Simulation summary

According to HSE06 on r2SCAN geometries, an In atom (bonded to 6 O at 2.16 to 2.32 Å) in amorphous In-Zn-O with In:Zn = 5:1 (melt-quench model no. 7, without defects) (remark: such values missed their lab check, which had only other elements; a learned potential made the glass) has a ¹¹⁵In nuclear quadrupole coupling constant (C_Q) of -142 MHz. At the HSE06 ΔSCF on r2SCAN geometries level, the complex formed by F at the O position and B at the Be position in wurtzite BeO (P63mc, No. 186) (charge -2, atom: Be with 2 O at 1.65 to 1.67 Å, 1 F at 1.73 Å and 1 B at 1.90 Å, 1.7 Å from the defect) (remark: such values missed their lab check, which had only other elements) shows a Be 1s binding energy shift with respect to the pristine bulk of -1.95 eV. According to ωB97M-V/SMD//B3LYP-D4 with no outer waters, the aqueous conversion of [RuO2(C2H3O2)(OH)(H2O)] (trigonal bipyramidal, triplet, ligand bound by 1 carboxyl O) to [RuO2(C2H3O2)(OH)(H2O)] (trigonal bipyramidal, singlet, ligand bound by 1 carboxyl O) (ligand, in any protonation state: acetate) (remark: not checked against measurements) has a ΔG°(25 °C) of -6.6 kJ/mol. According to PBEsol on HSE06 geometries, an O vacancy with added H (charge +3; 0.9 Å into the amorphous In3GaZn2O8 from the interface; nearest its centre are H at 0.0 Å, O at 1.0 Å and O at 1.6 Å) in a stack of amorphous Al2O3 on amorphous In3GaZn2O8 (remark: atoms' shifts narrowly missed their lab check; one small model of the interface; includes a wider rearrangement of the stack; atoms move off their sites; the passivant doesn't stay bonded at the defect) has an initial-state Al 2p BE with the defect minus that without it, for one atom 2.7 Å from the defect center of 1.63 eV, an initial-state O 1s BE with the defect minus that without it, for one atom 2.7 Å from the defect center of 0.65 eV, an initial-state In 3d BE with the defect minus that without it, for one atom 2.8 Å from the defect center of 1.35 eV, an initial-state O 1s BE with the defect minus that without it, for one atom 2.8 Å from the defect center of -0.23 eV, an initial-state O 1s BE with the defect minus that without it, for one atom 3.1 Å from the defect center of 1.12 eV and an initial-state Al 2p BE shift due to the defect for the atom with the lower of 2 distinct values 3.2 Å from its center of 0.23 eV. According to harmonic transition-state theory on RPBE//rev-vdW-DF2, Rh(acac)(ads) + H(ads) → Rh(ads) + Hacac(ads) on Rh(100) (Hacac: acetylacetone (enol), acac: acetylacetonate) has a log10(k_f/s⁻¹) at 200 °C, per site at unit coverages of 1.7, a log10(k_f/s⁻¹) at 300 °C, per site at unit coverages of 3.7, a log10(k_f/s⁻¹) at 400 °C, per site at unit coverages of 5.1 and a log10 of the reverse reaction rate per site in s⁻¹ at unit coverages and 300 °C of 5.1. At the r2SCAN+rVV10 level, the band of the O-H stretch of hydrogen-bonded OH bonded to Si (the higher in wavenumber of 2 such; one mode per cell) at the reacting site before the step In-O-H* + HfCl4 → In-O-HfCl3* + HCl (earlier: InMe3 binds at O-H and loses Me as CH4, then H2O replaces the grafted group's Me with OH, releasing CH4 (twice)) on α-cristobalite SiO2(101) with 4.9 single silanols per nm² (1.6 nm² cell) (remark: such values missed their lab check in r2SCAN+rVV10) shows a wave number (harmonic) of 3399 cm⁻¹ and a harmonic band position after H → D exchange of 2482 cm⁻¹. According to r2SCAN+rVV10, 3-atom Sb cluster on clean Si(100), p(2×2) asymmetric-dimer reconstruction (before reaction with the surface) (remark: this method missed its lab check) has an E(heaped or upright) − E(flat-lying) of 0.50 eV. At the level of a mean-field microkinetic model on RPBE//rev-vdW-DF2 (worse than guessing on published processes), thermal ALD of HfSi on Si-terminated HfSi(210) (axes b < c < a) from HfCl4, then SiH3CH3 (doses: 10 Pa for 2 s then 100 Pa for 10 s, with 5 s purges) (remark: this model missed its lab check; saturation is unsure, as dense layers rebuild the surface; no growth of HfSi, with solid C favoured; that may be false, as this functional puts deposition too far uphill) shows a net Hf deposition per ALD cycle at 400 °C of 0.00 atoms/nm² and a net Si deposition per ALD cycle at 400 °C of 0.00 atoms/nm². At the rev-vdW-DF2 level, an ordered monolayer of the carboxylic acid C9H18O2 (R-COOH → RCOO* + ½ H2, R = octyl) on pristine Ir(111) (1-molecule cell, 5.24 molecules/nm²) (remark: not checked against measurements; a thicker slab probably binds a little more strongly) shows a monolayer formation energy per molecule from the uncoated substrate and the vapor (negative values favorable) of -1.33 eV and an areal reaction energy ΔE/A (uncoated surface and gas as reference, ΔE < 0 favorable) of -7.0 eV/nm². According to HSE06 on r2SCAN geometries, an O atom (bonded to 1 In and 2 Ga; 2.51 Å from the defect) at an O vacancy holding one H (charge -1; as H on metal; the missing O was bonded to 1 In, 1 Ga and 1 Zn; nearest metals Ga at 1.5 Å, Zn at 1.7 Å, In at 2.3 Å, Zn at 3.0 Å and Zn at 3.3 Å) in amorphous InGaZnO4 of low density (5.24 g/cm³) (remark: such values missed their lab check; a learned potential made the glass; it may ionize in a larger cell; metals trap two of the electrons, and in HSE06 such forms are almost never as stable as charge +1) has a ¹⁷O quadrupole coupling C_Q (eQV_zz/h) of 6.30 MHz. According to r2SCAN+rVV10, the reaction Mg-O + NH3 → Mg-NH2 + H-O of one molecule with one Mg-O bond in MgSiO3 glass (at one 1.97 Å bond picked for a low transition state, with the attacked Mg bonded to 4 O, and the leaving O to 1 Si and 2 Mg at angles of 91° and 141° to the bond, with the molecule beside it, before it reacts) (remark: a learned potential made the glass; other bonds change too) has a distance between the attacked Mg and the leaving O of 1.97 Å, a separation between the Mg under attack and the incoming molecule's N of 2.11 Å, a distance d(N–H) between the molecule's N and the H being transferred of 1.02 Å and a r(leaving O···transferred H) of 3.62 Å. According to ωB97M-V//ωB97X-D3(BJ), the gas-phase silylation SiH2I2 + SiH2Cl2 → SiH2ISiHCl2 + HI (remark: not checked against measurements) has a H(TS) − H(separated reactants) at 298 K on the singlet (S = 0) surface of 220.3 kJ/mol. According to RPBE on rescaled r2SCAN geometries, a free-standing [110] nanowire (d = 0.78 nm) of W2N (I41/amd, No. 141) (W16N8 per period, 24 atoms in total) (remark: partly reconstructed from the ideal cut; functionals differ widely on its moments; its moments gain little, and may vanish with more k-points) has a highest atom-resolved magnetic moment of 0.15 Bohr magnetons, a min. on-site moment μ_min (negative if antiparallel to μ_max) of -0.02 Bohr magnetons and a Σμ_i over all atoms in the 24-atom cell of 0.26 Bohr magnetons. At the r²SCAN level, an oxygen divacancy in α-Al2O3 (total spin moment of 1 μB in the +3 charge state and 0 μB in the +2 charge state) (remark: one charge is never the lowest (negative U); the pair isn't bound at some charges) shows a ΔQ (+3/+2) of 1.77 amu^½ Å and a maximum displacement of any atom between the q = +3 and q = +2 geometries of 0.18 Å. According to B3LYP-D4/C-PCM, edge Si-H bond cleavage of Si(OH)-H by NH2O⁻ in water, on a ten-atom Si cage terminated with H like a (100) face (silicon cluster model) (3 added explicit waters, c(etchant) = 1 mol/L, along the associative path) (remark: this method missed its lab check) has a Gibbs free energy increase at 25 °C between the two points that define the ωB97M-V barrier of 70.8 kJ/mol. According to optB86b-vdW on r2SCAN geometries, Cd at the Ni position in Ni2Si (Pnma, No. 62) (energetically preferred site among the inequivalent ones) (remark: not checked against measurements) has a solution energy of Cd relative to bulk Cd and bulk Ni of 2.57 eV.